Calculated properties

r²SCAN+rVV10 run on Sr2PtBr8 [C2/m] finished: mean electron effective mass = 0.85 electron masses
DFT (r2SCAN) run on Sr2Pd6AlSi [No. 12] finished: field gradient Vzz (Sr) = 1.39 ×10²¹ V/m², field gradient's asymmetry (Sr) = 0.12, quadrupole coupling size (Sr) = 10.3 MHz, highest NQR line (Sr) = 1.71 MHz, field gradient Vzz (Al) = -4.89 ×10²¹ V/m², field gradient's asymmetry (Al) = 0.18
r²SCAN+U+rVV10 run on LaAg2MnCl8 [No. 2] finished: hole mass (at 23° from the normal to the bc plane) = 1.9 m_e, hole mass (at 8° from [10−1]) = 4.0 m_e, hole mass (at 15° from b) = 8.2 m_e
DFT (r2SCAN) run on ZrWB2 [No. 38] finished: permittivity at 633 nm (ε1) = 1.7, permittivity at 633 nm (ε2) = 23
DFT (r2SCAN) run on NaScS2 [No. 166] finished: electron mass (in the ab plane) = 0.64 m_e, electron mass (along c) = 1.1 m_e
r²SCAN+U shifted to the HSE06 gap run on Mn6O7F5 [No. 1] finished: calculated onset above band gap = 0.16 eV, onset of direct absorption at 10 per μm = 2.93 eV, direct absorption at 589 nm = 0.00 per μm, efficiency of an ideal solar cell 0.5 μm thick by direct absorption = 16.9 %
DFT (r2SCAN) run on V3NiRu4 [No. 139] finished: width of hyperbolic range = 0.00 eV, mean interband ε2 from 800 to 2500 nm = 64
r²SCAN+rVV10 run on C14H18ClN3O4 [P-1] finished: nearest neighbours (H–O) = 0.98 Å, nearest neighbours (H–N) = 1.02 Å, nearest neighbours (C–H) = 1.08 Å, nearest neighbours (C–O) = 1.23 Å, nearest neighbours (C–N) = 1.29 Å, nearest neighbours (C–C) = 1.38 Å
DFT (r2SCAN) run on Zr3Ni3Ga8 [No. 12] finished: reflectance (450 nm) = 51 %, reflectance (550 nm) = 53 %, reflectance (633 nm) = 53 %, reflectance (650 nm) = 53 %
DFT (r2SCAN) run on Ti27CuP16 [No. 8] finished: states at the Fermi level = 0.61 per eV per atom
r²SCAN+rVV10 run on C10H7F2N3O [No. 2] finished: electron density of states mass = 18 m_e, effective density of conduction states at 300 K = 1.9e+21 per cm³, distance to the next conduction band = 0.11 eV, hole mass = 3.0 m_e, hole density of states mass = 4.4 m_e, effective density of valence states at 300 K = 2.3e+20 per cm³
r²SCAN+U run on TlUBr5 [C2/c] finished: formation energy = -1.42 eV per atom
DFT (r2SCAN) run on Ag3Au3Ga2 [No. 63] finished: plasma frequency = 5.57 eV, rms Fermi velocity = 8.69 ×10⁵ m/s, resistivity times mean free path = 14.6 ×10⁻¹⁶ Ω m², lowest plasma frequency = 4.87 eV, highest plasma frequency = 6.27 eV, resistivity times mean free path along best axis = 12.0 ×10⁻¹⁶ Ω m²
DFT (r2SCAN) run on Sc2RuAl3 [No. 166] finished: quadrupole coupling size (Ru) = 17.4 MHz, highest NQR line (Ru) = 5.23 MHz, field gradient Vzz (Al) = -2.26 ×10²¹ V/m², field gradient's asymmetry (Al) = 0.18, quadrupole coupling size (Al) = 8.00 MHz, highest NQR line (Al) = 2.38 MHz
DFT (r2SCAN) run on CaC6 [No. 194] finished: nearest neighbours (C–C) = 1.44 Å, nearest neighbours (Ca–C) = 2.65 Å
r²SCAN+rVV10 run on CsYSiS4 [No. 4] finished: hole mass (along b) = 1.1 m_e, hole mass (at 3° from a) = 2.7 m_e, hole mass (at 3° from the normal to the ab plane) = 24 m_e